Within r²SCAN-L, Mg2La2Sb2O [I4/mmm] is found to have a D(E) averaged from about 0.2 eV below to about 0.2 eV above EF of 0.579 states/eV per atom.

Within DFT-PBEsol, EuAuBi [P63/mmc] (on the lattice of EuCuBi) (remark: doubtful: the average over energy may be far from the value at the Fermi level itself, and can even change the other way) is found to have a D(E) averaged from about 0.2 eV below to about 0.2 eV above EF of 1.149 states/eV per atom and a spin polarization near EF of 95.92 %.

Sc4SbS3 [I4/mmm] (on the lattice of Sc4AsS3) was studied in DFT (r2SCAN), where its D(E) averaged from about 0.2 eV below to about 0.2 eV above EF equals 0.442 states/eV per atom.

ordered Hf0.8Zr0.2Ir [P4/mmm] was studied in optB88-vdW, where its D(E) averaged from about 0.2 eV below to about 0.2 eV above EF equals 0.773 states/eV per atom.

Within OFR2, MnCo4Al5 [P4/mmm] is found to have a D(E) averaged from about 0.2 eV below to about 0.2 eV above EF of 0.423 states/eV per atom, a spin polarization near EF of -24.30 % and a highest spin moment of any atom of 2.101 μB.

PbHg2Te3 [P-3m1] was studied in revTPSS, where its D(E) averaged from about 0.2 eV below to about 0.2 eV above EF equals 0.339 states/eV per atom.

Pt5CuP [P4/mmm] (-1.2% uniaxial strain along [100]) was studied in WC, where its D(E) averaged from about 0.2 eV below to about 0.2 eV above EF equals 0.776 states/eV per atom.

In2TiFCl4 [P4/mmm] was studied in DFT-PBEsol, where its D(E) averaged from about 0.2 eV below to about 0.2 eV above EF equals 0.554 states/eV per atom, its spin polarization near EF equals 100 % and its highest spin moment of any atom equals 0.873 μB.

Within r²SCAN-L, MgInSnSb [P4mm] (+1.5% uniaxial strain along [001], other dimensions held) (remark: doubtful) is found to have a D(E) averaged from about 0.2 eV below to about 0.2 eV above EF of 0.388 states/eV per atom and an average Fermi velocity of 8.762 10⁵ m/s.

U2N3I3 [Pm] was studied in r²SCAN+rVV10 (remark: doubtful), where its D(E) averaged from about 0.2 eV below to about 0.2 eV above EF equals 0.429 states/eV per atom and its spin polarization near EF equals 58.21 %.

Sr5Ag [P4/mmm] was studied in r²SCAN+D3(BJ)-ATM, where its D(E) averaged from about 0.2 eV below to about 0.2 eV above EF equals 1.047 states/eV per atom.

Rh3Ru5 [P2/m] (at 2 GPa) was studied in DFT (r2SCAN), where its D(E) averaged from about 0.2 eV below to about 0.2 eV above EF equals 0.946 states/eV per atom.

Ni6In2BiSb [P-6m2] was studied in vdW-DF, where its D(E) averaged from about 0.2 eV below to about 0.2 eV above EF equals 0.615 states/eV per atom.

Y2InGa2As5 [I4mm] was studied in DFT (r2SCAN), where its D(E) averaged from about 0.2 eV below to about 0.2 eV above EF equals 0.318 states/eV per atom.

SnSeTe [C2/m] was studied in optB88-vdW, where its D(E) averaged from about 0.2 eV below to about 0.2 eV above EF equals 0.536 states/eV per atom.

CuIn2Bi [R3m] (at 6 GPa) was studied in WC, where its D(E) averaged from about 0.2 eV below to about 0.2 eV above EF equals 0.406 states/eV per atom and its average Fermi velocity equals 9.634 10⁵ m/s.

Ta2GaC MAX phase [P63/mmc] (+0.75% uniaxial strain along [1-100]) was studied in r²SCAN-L, where its D(E) averaged from about 0.2 eV below to about 0.2 eV above EF equals 0.389 states/eV per atom.

MnTaSe3 [P21/m] (at 4 GPa) was studied in DFT (LDA), where its D(E) averaged from about 0.2 eV below to about 0.2 eV above EF equals 0.502 states/eV per atom and its highest spin moment of any atom equals 2.955 μB.

Zr3NbAl2C2 [P3m1] (+2% biaxial strain in the (0001) plane, other dimensions held) was studied in DFT (LDA), where its D(E) averaged from about 0.2 eV below to about 0.2 eV above EF equals 0.393 states/eV per atom.

Within SOGGA11, Fe2CrMn [Fm-3m] is found to have a D(E) averaged from about 0.2 eV below to about 0.2 eV above EF of 1.112 states/eV per atom, an average Fermi velocity of 2.249 10⁵ m/s, a spin polarization near EF of 47.35 %, a polycrystalline shear modulus in the Voigt-Reuss-Hill approximation of 76.36 GPa, a Young's modulus (Voigt–Reuss–Hill average) of 199.6 GPa and a second-order elastic constant C11 of 227.2 GPa.

IrNi3 [C2/m] was studied in PBEsol+SOC, where its D(E) averaged from about 0.2 eV below to about 0.2 eV above EF equals 1.610 states/eV per atom, its highest spin moment of any atom equals 0.534 μB and its magnitude of the largest atomic orbital magnetic moment equals 0.045 μB.

ordered Sn0.5Si0.125Ge0.375 [R3m] (+1.5% uniaxial strain along [0001]) was studied in DFT-PBEsol, where its D(E) averaged from about 0.2 eV below to about 0.2 eV above EF equals 0.141 states/eV per atom, its strain energy Es equals 1.494 meV/atom and its uniaxial tensile stress (negative in compression) equals 1.270 GPa.

Zr3Co2PdAl3 [P-62m] was studied in DFT (r2SCAN), where its D(E) averaged from about 0.2 eV below to about 0.2 eV above EF equals 0.509 states/eV per atom.

VFe8 [I4/mmm] (-0.75% biaxial strain in the (001) plane) was studied in DFT (r2SCAN) (remark: doubtful), where its D(E) averaged from about 0.2 eV below to about 0.2 eV above EF equals 0.449 states/eV per atom, its spin polarization near EF equals -20.80 % and its highest spin moment of any atom equals 2.475 μB.

Ti2CrMo [P4/mmm] (on the lattice of V2CrMo) was studied in DFT (r2SCAN), where its D(E) averaged from about 0.2 eV below to about 0.2 eV above EF equals 0.922 states/eV per atom, its average Fermi velocity equals 4.278 10⁵ m/s, its spin polarization near EF equals -23.14 % and its highest spin moment of any atom equals 2.210 μB.

ordered Zn4Al0.5Ga0.5 [C2/m] (-1% biaxial strain in the (001) plane) was studied in DFT (LDA), where its D(E) averaged from about 0.2 eV below to about 0.2 eV above EF equals 0.290 states/eV per atom.

AlB4N3As2 [R3m] was studied in DFT (r2SCAN), where its D(E) averaged from about 0.2 eV below to about 0.2 eV above EF equals 0.062 states/eV per atom.

RuB [P-6m2] (-0.8% uniaxial strain along [11-20]) was studied in OFR2, where its D(E) averaged from about 0.2 eV below to about 0.2 eV above EF equals 0.269 states/eV per atom, its average Fermi velocity equals 6.740 10⁵ m/s, its strain energy Es equals 0.998 meV/atom and its uniaxial tensile stress (negative in compression) equals -3.890 GPa.

ZrRuFePb [F-43m] was studied in optPBE-vdW, where its D(E) averaged from about 0.2 eV below to about 0.2 eV above EF equals 0.286 states/eV per atom, its average Fermi velocity equals 1.960 10⁵ m/s, its polycrystalline shear modulus in the Voigt-Reuss-Hill approximation equals 75.65 GPa, its Young's modulus (Voigt–Reuss–Hill average) equals 196.5 GPa, its second-order elastic constant C11 equals 260.9 GPa and its second-order elastic constant C12 equals 113.8 GPa.

Within PBEsol+SOC, W2NbS2Se2Te2 [P3m1] is found to have a D(E) averaged from about 0.2 eV below to about 0.2 eV above EF of 0.479 states/eV per atom.

C40 TiSi2 [P6222] (+2% biaxial strain in the (10-10) plane) was studied in DFT-PBEsol, where its D(E) averaged from about 0.2 eV below to about 0.2 eV above EF equals 0.415 states/eV per atom, its strain energy Es equals 12.95 meV/atom and its average in-plane stress (tensile positive) equals 7.478 GPa.

Within DFT (r2SCAN), Ru2Co3Ni2 [R3m] (remark: not the ground state) is found to have a D(E) averaged from about 0.2 eV below to about 0.2 eV above EF of 1.101 states/eV per atom, a spin polarization near EF of -32.37 % and a highest spin moment of any atom of 2.051 μB.